Be$_3$MgTe$_4$ (P$\bar{4}$3m); DFT-HSE06; calculated direct band gap 2.82 eV
AgBiO$_2$ (C2/c); r2SCANh; V/N 18.0 Å³/atom
B$_4$MnSm (Cmmm); DFT-r2SCAN (remark: 4f moments left out); site magnetic moment (max.) 2.47 Bohr magnetons; J$_s$ 0.00 T; abs((N_↑ − N_↓)/(N_↑ + N_↓)) at E$_F$ 0.00 %; E(lowest non-FM order) − E(FM) -38.6 meV per magnetic atom
Be$_2$Te$_3$Zn (Cmc2$_1$); r2SCAN+rVV10; theoretical density 5.34 g/cm3; energy relative to the most stable decomposition products 10 meV atom⁻¹; cohesive energy per atom 3.30 eV per atom
B$_3$NbW$_5$ (Ima2); r2SCAN+rVV10; compression modulus 327 GPa
B$_4$O$_{12}$Si$_3$(5 3 1) (F$\bar{4}$3c); r2SCAN+rVV10 (remark: may be polar); surface formation energy 1.06 J m-2
LuO$_4$Y (Cm); DFT-r2SCAN; net spin moment 0.00 μB per atom
MnNi2Pt (P4/mmm), (221) surface; DFT-r2SCAN; work function Φ 4.50 eV
LaIr3B2 (P6/mmm), (11-21) surface; DFT-r2SCAN; work function Φ 3.92 eV
Ba3CdTe5 (P63/m); r2SCAN+rVV10; compression modulus 29 GPa
CuNaO (I4/mmm); r2SCAN+U; theoretical density 3.80 g/cm3; energy relative to the most stable decomposition products -57 meV atom⁻¹
CdS$_2$Zn (I$\bar{4}$2d); DD-RSH-CAM with spin-orbit coupling; calculated energy by which the lowest direct gap exceeds the band gap with the DD-RSH-CAM functional 0.00 eV